Calculated properties

Q: What does r²SCAN on HSE06 geometries give for Y_Hf in monoclinic HfO₂ in P2₁/c (charge 0, spin 1/2, about C1 symmetry, nucleus: O with 3 Hf at 2.04 to 2.15 Å, 2.69 Å from the atom with the most spin) (remark: a lower, rearranged state exists; in a test radical the isotropic part was over 25% off the all-electron value)?
A: The isotropic hyperfine parameter a for ¹⁷O is -3.85 MHz and the anisotropic ¹⁷O hyperfine coupling constant b (A∥ = a + 2b) is -5.91 MHz.

Task: estimate the r²SCAN on HSE06 geometries result for the F_O-Hᵢ associate in α-quartz SiO₂ (charge +1, spin 1/2, about C1 symmetry, nucleus: O with 2 Si at 1.61 to 1.62 Å, 2.27 Å from the atom with the most spin) (remark: this charge is never the stable one; in a test radical the isotropic part was over 25% off the all-electron value).
Answer: isotropic hyperfine parameter a for ¹⁷O -17.9 MHz and anisotropic ¹⁷O hyperfine coupling constant b (A∥ = a + 2b) -6.20 MHz